Computed values

According to DFT (r2SCAN), Na4IBr3 (Pm-3m) has a mass density of 3.36 g/cm³, a signed distance to the hull of all other phases (positive above) of 19 meV/atom and a cohesive energy of 2.90 eV/atom.